r²SCAN+rVV10 predicts that an interstitial ruthenium atom (Ru_i) in stibnite (antimony sulfide) (remark: this charge state isn't settled) has a distance from the Ru atom to its nearest neighbour, S (charge +4) of 2.40 Å.